Computed values

hexagonal AlTa2C (space group P6_3/mmc), magnesium diffusing by the vacancy mechanism, on the Al sublattice, in a pair with one Al vacancy
functional: r2SCAN
magnetic moment of Mg (in the lowest state): 0 μB
relaxation volume (in the lowest state): 3.0 Å³
shortest Mg-Ta distance (in the lowest state): 2.88 Å
shortest Mg-Al distance (in the lowest state): 3.05 Å